formula, functional, remark, migration barrier of the pair of substitutional In and a vacancy on Rh sites (along [001]) [eV], migration barrier of the pair of substitutional In and a vacancy on Rh sites (along [1-30]) [eV]
grain boundary diffusion of In along the Σ5 (310)[001] symmetric tilt grain boundary in fcc Rh, GGA-PBEsol, the same calculation in r2SCAN missed its lab check, 1.72, 1.65